Calculated properties

r²SCAN run on cubic W3Mo in Fm-3m finished: spin polarisation of the current, negative for the minority spin = 0.00 %, lowest plasma frequency of any direction = 7.19 eV, highest plasma frequency of any direction = 7.19 eV, resistivity times mean free path = 8.9 10⁻¹⁶ Ω m², resistivity times mean free path, along the best axis = 8.9 10⁻¹⁶ Ω m², resistivity times mean free path, along the worst axis = 8.9 10⁻¹⁶ Ω m²
r²SCAN run on tetragonal ScMoSi in P4/nmm finished: spin polarisation of the current, negative for the minority spin = -4 %, lowest plasma frequency of any direction = 3.34 eV, highest plasma frequency of any direction = 4.58 eV, resistivity times mean free path = 13.7 10⁻¹⁶ Ω m², resistivity times mean free path, along the best axis = 11.9 10⁻¹⁶ Ω m², resistivity times mean free path, along the worst axis = 19.3 10⁻¹⁶ Ω m²
r²SCAN+D4 run on GeTe2 in P63/mmc finished: spin polarisation of the current, negative for the minority spin = 0.00 %, root-mean-square Fermi velocity = 6.00 10⁵ m/s, plasma frequency along a = 4.84 eV, plasma frequency along b = 4.84 eV, plasma frequency along c = 1.62 eV, lowest plasma frequency of any direction = 1.62 eV
r²SCAN+rVV10 run on tetragonal LiZn3Se4 in I-42m finished: spin polarisation of the current, negative for the minority spin = 0.00 %, root-mean-square Fermi velocity = 3.96 10⁵ m/s, lowest plasma frequency of any direction = 2.88 eV, resistivity times mean free path = 24.4 10⁻¹⁶ Ω m², resistivity times mean free path, along the best axis = 24.4 10⁻¹⁶ Ω m², resistivity times mean free path, along the worst axis = 24.5 10⁻¹⁶ Ω m²
r²SCAN run on Sc3As2S in P-3m1 finished: spin polarisation of the current, negative for the minority spin = 0.00 %, lowest plasma frequency of any direction = 4.11 eV, highest plasma frequency of any direction = 4.34 eV, resistivity times mean free path = 18.9 10⁻¹⁶ Ω m², resistivity times mean free path, along the best axis = 18.2 10⁻¹⁶ Ω m², resistivity times mean free path, along the worst axis = 20.5 10⁻¹⁶ Ω m²
r²SCAN run on Bi2Te3-type In2Te3 in R-3m finished: spin polarisation of the current, negative for the minority spin = 0.00 %, lowest plasma frequency of any direction = 2.49 eV, highest plasma frequency of any direction = 3.37 eV, resistivity times mean free path = 43.7 10⁻¹⁶ Ω m², resistivity times mean free path, along the best axis = 29.7 10⁻¹⁶ Ω m², resistivity times mean free path, along the worst axis = 57.1 10⁻¹⁶ Ω m²
r²SCAN run on ScAu3 in Pmmn finished: spin polarisation of the current, negative for the minority spin = 0.00 %, lowest plasma frequency of any direction = 3.96 eV, highest plasma frequency of any direction = 5.22 eV, resistivity times mean free path = 15.0 10⁻¹⁶ Ω m², resistivity times mean free path, along the best axis = 12.9 10⁻¹⁶ Ω m², resistivity times mean free path, along the worst axis = 21.7 10⁻¹⁶ Ω m²
r²SCAN+rVV10 run on Sr2Au2Sn in Immm finished: spin polarisation of the current, negative for the minority spin = 0.00 %, root-mean-square Fermi velocity = 7.45 10⁵ m/s, lowest plasma frequency of any direction = 1.87 eV, resistivity times mean free path = 29.7 10⁻¹⁶ Ω m², resistivity times mean free path, along the best axis = 22.3 10⁻¹⁶ Ω m², resistivity times mean free path, along the worst axis = 75.1 10⁻¹⁶ Ω m²
r²SCAN run on TaPt2 in Cmcm finished: spin polarisation of the current, negative for the minority spin = 0.00 %, lowest plasma frequency of any direction = 3.89 eV, highest plasma frequency of any direction = 4.66 eV, resistivity times mean free path = 15.9 10⁻¹⁶ Ω m², resistivity times mean free path, along the best axis = 13.9 10⁻¹⁶ Ω m², resistivity times mean free path, along the worst axis = 18.7 10⁻¹⁶ Ω m²
r²SCAN run on orthorhombic CoAl4 in Cmmm finished: spin polarisation of the current, negative for the minority spin = 0.00 %, lowest plasma frequency of any direction = 3.62 eV, highest plasma frequency of any direction = 5.84 eV, resistivity times mean free path = 18.5 10⁻¹⁶ Ω m², resistivity times mean free path, along the best axis = 13.2 10⁻¹⁶ Ω m², resistivity times mean free path, along the worst axis = 26.3 10⁻¹⁶ Ω m²
r²SCAN run on hexagonal HfB2 finished: spin polarisation of the current, negative for the minority spin = 0.00 %, lowest plasma frequency of any direction = 4.72 eV, highest plasma frequency of any direction = 4.92 eV, resistivity times mean free path = 21.9 10⁻¹⁶ Ω m², resistivity times mean free path, along the best axis = 21.3 10⁻¹⁶ Ω m², resistivity times mean free path, along the worst axis = 23.3 10⁻¹⁶ Ω m²
r²SCAN run on cubic LiNi2Si in Fm-3m finished: spin polarisation of the current, negative for the minority spin = 0.00 %, lowest plasma frequency of any direction = 6.96 eV, highest plasma frequency of any direction = 6.96 eV, resistivity times mean free path = 6.3 10⁻¹⁶ Ω m², resistivity times mean free path, along the best axis = 6.3 10⁻¹⁶ Ω m², resistivity times mean free path, along the worst axis = 6.3 10⁻¹⁶ Ω m²
r²SCAN run on cubic Al3Si in Pm-3m finished: spin polarisation of the current, negative for the minority spin = 0.00 %, lowest plasma frequency of any direction = 11.97 eV, highest plasma frequency of any direction = 11.97 eV, resistivity times mean free path = 5.2 10⁻¹⁶ Ω m², resistivity times mean free path, along the best axis = 5.2 10⁻¹⁶ Ω m², resistivity times mean free path, along the worst axis = 5.2 10⁻¹⁶ Ω m²
r²SCAN run on tetragonal HfTi2Sb in P42/mmc finished: spin polarisation of the current, negative for the minority spin = 12 %, lowest plasma frequency of any direction = 3.02 eV, highest plasma frequency of any direction = 3.05 eV, resistivity times mean free path = 16.7 10⁻¹⁶ Ω m², resistivity times mean free path, along the best axis = 16.7 10⁻¹⁶ Ω m², resistivity times mean free path, along the worst axis = 16.8 10⁻¹⁶ Ω m²
r²SCAN run on cubic HfMoTc2 in Fm-3m finished: spin polarisation of the current, negative for the minority spin = 0.00 %, lowest plasma frequency of any direction = 3.92 eV, highest plasma frequency of any direction = 3.92 eV, resistivity times mean free path = 18.9 10⁻¹⁶ Ω m², resistivity times mean free path, along the best axis = 18.9 10⁻¹⁶ Ω m², resistivity times mean free path, along the worst axis = 18.9 10⁻¹⁶ Ω m²
r²SCAN run on tetragonal Pt2CuAl in P4/mmm finished: spin polarisation of the current, negative for the minority spin = 0.00 %, lowest plasma frequency of any direction = 3.79 eV, highest plasma frequency of any direction = 5.18 eV, resistivity times mean free path = 20.5 10⁻¹⁶ Ω m², resistivity times mean free path, along the best axis = 15.5 10⁻¹⁶ Ω m², resistivity times mean free path, along the worst axis = 24.5 10⁻¹⁶ Ω m²
r²SCAN+rVV10 run on rock salt HfC finished: spin polarisation of the current, negative for the minority spin = 0.00 %, root-mean-square Fermi velocity = 7.61 10⁵ m/s, lowest plasma frequency of any direction = 3.75 eV, resistivity times mean free path = 27.7 10⁻¹⁶ Ω m², resistivity times mean free path, along the best axis = 27.7 10⁻¹⁶ Ω m², resistivity times mean free path, along the worst axis = 27.7 10⁻¹⁶ Ω m²
r²SCAN run on cubic TiV3N4 in Pm-3m finished: spin polarisation of the current, negative for the minority spin = 0.00 %, lowest plasma frequency of any direction = 2.42 eV, highest plasma frequency of any direction = 2.42 eV, resistivity times mean free path = 19.0 10⁻¹⁶ Ω m², resistivity times mean free path, along the best axis = 19.0 10⁻¹⁶ Ω m², resistivity times mean free path, along the worst axis = 19.0 10⁻¹⁶ Ω m²
r²SCAN run on Ni3Pd4 in C2/m finished: spin polarisation of the current, negative for the minority spin = 45 %, lowest plasma frequency of any direction = 5.01 eV, highest plasma frequency of any direction = 5.43 eV, resistivity times mean free path = 9.5 10⁻¹⁶ Ω m², resistivity times mean free path, along the best axis = 8.4 10⁻¹⁶ Ω m², resistivity times mean free path, along the worst axis = 10.2 10⁻¹⁶ Ω m²
r²SCAN+rVV10 run on TiP-type HfAs in P63/mmc finished: spin polarisation of the current, negative for the minority spin = 0.00 %, root-mean-square Fermi velocity = 4.86 10⁵ m/s, lowest plasma frequency of any direction = 2.36 eV, resistivity times mean free path = 27.9 10⁻¹⁶ Ω m², resistivity times mean free path, along the best axis = 24.1 10⁻¹⁶ Ω m², resistivity times mean free path, along the worst axis = 40.8 10⁻¹⁶ Ω m²
r²SCAN run on Nb4SiC3 MAX phase finished: spin polarisation of the current, negative for the minority spin = 0.00 %, lowest plasma frequency of any direction = 3.76 eV, highest plasma frequency of any direction = 5.08 eV, resistivity times mean free path = 13.0 10⁻¹⁶ Ω m², resistivity times mean free path, along the best axis = 9.9 10⁻¹⁶ Ω m², resistivity times mean free path, along the worst axis = 15.5 10⁻¹⁶ Ω m²
r²SCAN run on orthorhombic Ca4GaSn3 in Pmm2 finished: spin polarisation of the current, negative for the minority spin = 0.00 %, lowest plasma frequency of any direction = 0.98 eV, highest plasma frequency of any direction = 3.47 eV, resistivity times mean free path = 48.0 10⁻¹⁶ Ω m², resistivity times mean free path, along the best axis = 24.3 10⁻¹⁶ Ω m², resistivity times mean free path, along the worst axis = 198.2 10⁻¹⁶ Ω m²
r²SCAN+rVV10 run on trigonal TlPb2Se3 in P-3m1 finished: spin polarisation of the current, negative for the minority spin = 0.00 %, root-mean-square Fermi velocity = 5.36 10⁵ m/s, lowest plasma frequency of any direction = 3.58 eV, resistivity times mean free path = 21.7 10⁻¹⁶ Ω m², resistivity times mean free path, along the best axis = 21.5 10⁻¹⁶ Ω m², resistivity times mean free path, along the worst axis = 21.8 10⁻¹⁶ Ω m²
r²SCAN+rVV10 run on CuIn4 in Im-3m finished: spin polarisation of the current, negative for the minority spin = 0.00 %, root-mean-square Fermi velocity = 12.11 10⁵ m/s, lowest plasma frequency of any direction = 8.19 eV, resistivity times mean free path = 9.2 10⁻¹⁶ Ω m², resistivity times mean free path, along the best axis = 9.2 10⁻¹⁶ Ω m², resistivity times mean free path, along the worst axis = 9.2 10⁻¹⁶ Ω m²